compound & theory & minimum bond length from adsorbed-species tantalum to surface nitrogen [angstrom] & nearest-neighbour distance from adsorbate Ta to surface Ta [angstrom] & minimum bond length from adsorbed-species fluorine to surface tantalum [angstrom] & minimum bond length from adsorbed-species nitrogen to surface tantalum [angstrom] & longest intra-adsorbate Ta-F bond length [angstrom] & internal Ta-N bond length of the adsorbate [angstrom] \\
\hline
TaNF3 on N-terminated ε-TaN(10-11) & rev-vdW-DF2 & 2.11 & 2.73 & 2.04 & 2.06 & 2.29 & 1.91 \\